AlW2C (#194), biaxially strained by -2.25% in the (10-10) plane by optB88-vdW => calculated band gap 0.00 eV